First-principles data

Formula & Symmetry & Theory & Mixing enthalpy with respect to I4mm YRu$_{2}$AsP and I4mm YFe$_{2}$AsP [meV atom⁻¹] \\
\hline
YFeRuAsP & C2, No. 5 & MACE-MPA-0 (machine-learned potential) & 31.67 \\